Simulation summary

Calculations on the gas-phase reaction [Cu(NEtMe)]2 → 2 Cu(NEtMe) with a collision-limit estimate on r²SCAN-D4//PBE0-D3(BJ) (remark: not checked against measurements) yield a log10 of an upper bound on the high-pressure rate constant in s⁻¹ (200 °C) of -7.2, a log10 of an upper bound on the high-pressure rate constant in s⁻¹ (300 °C) of -2.4 and a log10 of an upper bound on the high-pressure rate constant in s⁻¹ (400 °C) of 1.0.
Calculations on the gas-phase reaction AsH2(OiPr) → AsH2 + OiPr with a collision-limit estimate on CCSD(T)//PBE0-D3(BJ) (remark: not checked against measurements) yield a log10 of an upper bound on the high-pressure rate constant in s⁻¹ (200 °C) of -12.7, a log10 of an upper bound on the high-pressure rate constant in s⁻¹ (300 °C) of -7.3 and a log10 of an upper bound on the high-pressure rate constant in s⁻¹ (400 °C) of -3.5.
With a collision-limit estimate on ωB97M(2)//PBE0-D3(BJ), we obtain for the gas-phase reaction Zr(NMe2)(OiPr)3 → Zr(OiPr)3 + NMe2 (remark: not checked against measurements) a log10 of an upper bound on the high-pressure rate constant in s⁻¹ (200 °C) of -18.7, a log10 of an upper bound on the high-pressure rate constant in s⁻¹ (300 °C) of -11.8 and a log10 of an upper bound on the high-pressure rate constant in s⁻¹ (400 °C) of -7.0.
Calculations on the gas-phase reaction GeCl3(Me-amd) → GeCl3 + Me-amd (Me-amd: N,N'-dimethylacetamidinato) with a collision-limit estimate on r²SCAN-D4//PBE0-D3(BJ) (remark: not checked against measurements) yield a log10 of an upper bound on the high-pressure rate constant in s⁻¹ (200 °C) of -12.4, a log10 of an upper bound on the high-pressure rate constant in s⁻¹ (300 °C) of -6.7 and a log10 of an upper bound on the high-pressure rate constant in s⁻¹ (400 °C) of -2.7.
With a collision-limit estimate on PBE0-D3(BJ), we obtain for the gas-phase reaction CuCl(NMe3) → CuCl + NMe3 (remark: not checked against measurements) a log10 of an upper bound on the high-pressure rate constant in s⁻¹ (200 °C) of -1.5, a log10 of an upper bound on the high-pressure rate constant in s⁻¹ (300 °C) of 1.9 and a log10 of an upper bound on the high-pressure rate constant in s⁻¹ (400 °C) of 4.2.
With a collision-limit estimate on r²SCAN-D4//PBE0-D3(BJ), we obtain for the gas-phase reaction InCl2(NCO) → InCl2 + NCO (remark: not checked against measurements) a log10 of an upper bound on the high-pressure rate constant in s⁻¹ (200 °C) of -17.4, a log10 of an upper bound on the high-pressure rate constant in s⁻¹ (300 °C) of -11.2 and a log10 of an upper bound on the high-pressure rate constant in s⁻¹ (400 °C) of -6.8.
With a collision-limit estimate on ωB97M-V//PBE0-D3(BJ), we obtain for the gas-phase reaction [Zn(SMe)2]2 → 2 Zn(SMe)2 (remark: not checked against measurements) a log10 of an upper bound on the high-pressure rate constant in s⁻¹ (200 °C) of 4.8, a log10 of an upper bound on the high-pressure rate constant in s⁻¹ (300 °C) of 7.3 and a log10 of an upper bound on the high-pressure rate constant in s⁻¹ (400 °C) of 9.1.
With a collision-limit estimate on r²SCAN-D4//PBE0-D3(BJ), we obtain for the gas-phase reaction Si(nPr)4 → Si(nPr)3 + nPr (remark: not checked against measurements) a log10 of an upper bound on the high-pressure rate constant in s⁻¹ (200 °C) of -15.9, a log10 of an upper bound on the high-pressure rate constant in s⁻¹ (300 °C) of -9.4 and a log10 of an upper bound on the high-pressure rate constant in s⁻¹ (400 °C) of -4.8.
Calculations on the gas-phase reaction Hf(MeCp)2Me(OMe) → Hf(MeCp)Me(OMe) + MeCp with a collision-limit estimate on PBE0-D3(BJ) (remark: not checked against measurements) yield a log10 of an upper bound on the high-pressure rate constant in s⁻¹ (200 °C) of -19.5, a log10 of an upper bound on the high-pressure rate constant in s⁻¹ (300 °C) of -12.3 and a log10 of an upper bound on the high-pressure rate constant in s⁻¹ (400 °C) of -7.3.
With a collision-limit estimate on PBE0-D3(BJ), we obtain for the gas-phase reaction GaEt3(NHMe2) → GaEt3 + HNMe2 (remark: not checked against measurements) a log10 of an upper bound on the high-pressure rate constant in s⁻¹ (200 °C) of 9.8, a log10 of an upper bound on the high-pressure rate constant in s⁻¹ (300 °C) of 11.3 and a log10 of an upper bound on the high-pressure rate constant in s⁻¹ (400 °C) of 12.3.
Calculations on the gas-phase reaction SbH2(iBu) → SbH2 + iBu with a collision-limit estimate on CCSD(T)//PBE0-D3(BJ) (remark: not checked against measurements) yield a log10 of an upper bound on the high-pressure rate constant in s⁻¹ (200 °C) of -6.5, a log10 of an upper bound on the high-pressure rate constant in s⁻¹ (300 °C) of -2.1 and a log10 of an upper bound on the high-pressure rate constant in s⁻¹ (400 °C) of 1.0.
Calculations on the gas-phase reaction SeHF → SeH + F with a collision-limit estimate on r²SCAN-D4//PBE0-D3(BJ) (remark: not checked against measurements) yield a log10 of an upper bound on the high-pressure rate constant in s⁻¹ (200 °C) of -19.5, a log10 of an upper bound on the high-pressure rate constant in s⁻¹ (300 °C) of -13.3 and a log10 of an upper bound on the high-pressure rate constant in s⁻¹ (400 °C) of -9.0.